Calculated properties

[GGA-PBEsol] PbHg2ZnTe4 (P-4m2): volume = 35 A^3/atom